amorphous form of InGaZnO4, O atom (bonded to 3 In and 1 Ga; 2.97 Å from the defect) at an O vacancy holding one H (charge +1; as H on metal; the missing O was bonded to 3 In and 1 Zn; nearest metals Zn at 2.1 Å, In at 2.1 Å, In at 2.6 Å, In at 2.8 Å and Ga at 3.0 Å); r²SCAN (remark: such values missed their lab check; a learned potential made the glass; the structure isn't a minimum in HSE06); ¹⁷O quadrupolar coupling constant C_Q 3.19 MHz; quadrupolar asymmetry 0.66